Calculated properties

RbKTe<sub>2</sub> [#55] / r²SCAN+rVV10 / theoretical density 4.26 g/cm^3 / decomposition energy (negative if stable) 31 meV atom⁻¹ / atomization energy per atom 2.68 eV/atom
Y2HfO5 [C2/c], (11-2) surface / r2SCAN / VBM depth below vacuum 5.98 eV
SmMoO<sub>3</sub> [#62] / r²SCAN+U (remark: 4f moments left out) / magnetization M 0.00 μB per atom
Na<sub>3</sub>PtIn [#187] / r²SCAN, from the optical spectrum / intraband plasma frequency 5.26 eV
DyTcB<sub>2</sub> [#62] / r²SCAN+rVV10 (remark: 4f moments left out) / magnetization M 0.00 μB per atom
CuAuGa<sub>2</sub>Te<sub>4</sub> [#82] / r2SCAN / theoretical density 6.60 g/cm^3 / decomposition energy (negative if stable) 17 meV atom⁻¹ / atomization energy per atom 3.06 eV/atom
BeSnP2 [I-42d], temperature: 300 / PBEsol / lattice thermal conductivity along the most conductive direction at 300 K from the Boltzmann transport equation with PBEsol 32.09 W m-1 K-1 / orientation-averaged κ<sub>ph</sub> at 300 K with all elements monoisotopic, from PBEsol Boltzmann transport 35.59 W m-1 K-1 / τ<sub>4ph</sub>⁻¹/τ<sub>tot</sub>⁻¹ of heat-carrying modes (300 K, BTE, PBEsol) 7.1 % / thermal-conductivity-weighted median phonon mean free path Λ<sub>50</sub> at 300 K (Boltzmann transport, PBEsol) 431.1 nm / PBEsol lattice thermal conductivity κ<sub>a</sub> at T = 300 K from the Peierls–Boltzmann equation 32.09 W m-1 K-1 / κ<sub>L</sub> along b at 300 K (BTE, PBEsol) 32.09 W m-1 K-1
Ca3LaO4 [Pm-3m] / r2SCAN / theoretical density 4.53 g/cm^3 / decomposition energy (negative if stable) 102 meV atom⁻¹ / atomization energy per atom 5.77 eV/atom / DOS at E<sub>F</sub> 0.20 per eV per atom
Sr<sub>2</sub>Ti<sub>2</sub>O<sub>5</sub> [#123] / r²SCAN+U (remark: the magnetic order is undecided) / maximum local magnetic moment 0.26 μB / saturation magnetisation μ_0M_s 0.04 T / spin polarization ratio at the Fermi energy (absolute value) 60 % / energy advantage of parallel spin alignment over the best alternative arrangement 2 meV per magnetic atom
Nb2V2O5 [C2/m] / r²SCAN+U / maximum local magnetic moment 2.22 μB / saturation magnetisation μ_0M_s 0.00 T / spin polarization ratio at the Fermi energy (absolute value) 0.00 % / energy advantage of parallel spin alignment over the best alternative arrangement -164 meV per magnetic atom
Mg<sub>2</sub>CdGa [#140] / r2SCAN / E<sub>form</sub> -0.05 eV/atom
Cu3VSeS3 [Pmn21] / r²SCAN+rVV10 / theoretical density 4.75 g/cm^3 / decomposition energy (negative if stable) 94 meV atom⁻¹ / atomization energy per atom 4.23 eV/atom
NaRhGeO4 [Pmmn] / r2SCAN / lattice contribution to the thermal conductivity at 300 K, maximized over direction (Boltzmann equation, r2SCAN functional) 15.56 W m-1 K-1
Ba4Ir6O19 [I23] / r2SCAN / E<sub>form</sub> -1.57 eV/atom
HfTaB<sub>4</sub> [#191] / r²SCAN, from the Fermi surface / mean plasma energy ħω_p 7.37 eV
Mg<sub>3</sub>Ga<sub>3</sub>N<sub>5</sub> [#10], (001) facet / r2SCAN / surface energy γ 0.71 J/m2
Hf<sub>5</sub>Si<sub>3</sub> [#140] / r2SCAN / computed energy band gap 0.00 eV
C54 titanium disilicide / r²SCAN, from the Fermi surface / mean plasma energy ħω_p 5.33 eV [experiment: plasma energy = 4.2 eV (optical)]
Th5Sn3O [P63/mcm] / r2SCAN / E<sub>form</sub> -1.13 eV/atom
Ti<sub>4</sub>SiN<sub>3</sub> [#194] / r2SCAN / spread of the SC gap Δ(k) over the FS (r2SCAN, incl. any SOC correction) 43 % / clean-limit λ<sub>L</sub> (r2SCAN, SOC-corrected where applicable) 58 nm / ξ<sub>clean</sub> 54 nm / r2SCAN λ⟨ω²⟩ with spin-orbit correction where applied 1069 meV² / logarithmic average phonon frequency ω<sub>log</sub> in r2SCAN, including any spin-orbit correction 32.0 meV
Ge<sub>2</sub>Se<sub>3</sub> [#166] / r²SCAN+rVV10 / magnetization M 0.00 μB per atom
LiCuB<sub>3</sub>N<sub>3</sub>I<sub>2</sub> [#3] / r²SCAN+rVV10 / volume 17.5 Å³ per atom
Ni<sub>14</sub>GaAs [#123] / r2SCAN / E<sub>form</sub> -0.08 eV/atom
Zn<sub>2</sub>BiSb<sub>3</sub> [#76], temperature: 900, bands: hse06, carriers: electrons, doping: 19 / perturbation theory (r²SCAN) / electronic dielectric constant supplied to AMSET 14.2